First-principles data

[r2SCAN + transition-state theory with r2SCAN vibrations] orthorhombic Si1 Y1 [Cmcm], Si on Y's site paired with one Y vacancy (remark: this method missed its lab check on diffusion in compounds; a lower path may exist): log10 of the defect's own diffusion coefficient in cm²/s at 300 °C (along a) = -16.1
[RPBE + transition-state theory with r2SCAN vibrations] orthorhombic Ca1 Si1 [Cmcm], interstitial Si (remark: the same calculation in r2SCAN missed its lab check on diffusion in compounds; a lower path may exist): log10 of the defect's own diffusion coefficient in cm²/s at 300 °C (along b) = -6.9
[r2SCAN + transition-state theory with r2SCAN vibrations] orthorhombic Ir1 Si1 [Pnma], interstitial Ir (remark: this method missed its lab check on diffusion in compounds; the perfect crystal would probably distort at 0 K; a lower path may exist; the crystal distorts easily, so it may depend on the cell): log10 of the defect's own diffusion coefficient in cm²/s at 300 °C (along c) = -19.9
[RPBE + transition-state theory with r2SCAN vibrations] Cu vacancy on Al-terminated C2/m CuAl(11-1), surface atoms displaced to the most stable 1×1 structure found, β = 125° setting (remark: the same calculation in r2SCAN missed its lab check on pure metals' adatoms; a lower path may exist; another, rearranged cut of this plane is lower; this form of the face wouldn't be stable in equilibrium): log10 of the defect's own diffusion coefficient in cm²/s at 300 °C (across [1-10]) = -13.4
[r2SCAN + transition-state theory with r2SCAN vibrations] tetragonal Al1 Re2 [I4/mmm], missing Re atom (remark: this method missed its lab check on diffusion in compounds; the path's top is no true saddle, so the barrier is a little low): log10 of the defect's own diffusion coefficient in cm²/s at 300 °C (along c) = -33.9
[PBEsol + transition-state theory with r2SCAN vibrations] the Al adatom on Al-terminated I4/mmm Al4Ca(101), ideal cut, lowest-energy termination (remark: the same calculation in r2SCAN missed its lab check on pure metals' adatoms; this ideal face wouldn't be stable in equilibrium): log10 of the defect's own diffusion coefficient in cm²/s at 300 °C (across [010]) = -8.4
[RPBE + transition-state theory with r2SCAN vibrations] cubic Ni3 Si1 [Pm-3m], missing Si atom (remark: the same calculation in r2SCAN missed its lab check on diffusion in compounds; uses lower magnetic states in which it wasn't relaxed): log10 of the defect's own diffusion coefficient in cm²/s at 300 °C = -16.9
[RPBE + transition-state theory with r2SCAN vibrations] trigonal Al3 Cu2 [P-3m1], interstitial Cu (remark: the same calculation in r2SCAN missed its lab check on diffusion in compounds; a lower path may exist): log10 of the defect's own diffusion coefficient in cm²/s at 300 °C (along c) = -12.0